Computed values

When SrPbLuTaO6 (space group R3) is calculated with r²SCAN, the density is 8.87 g/cm³, the energy above competing phases is 18 meV/atom and the cohesive energy is 6.42 eV/atom.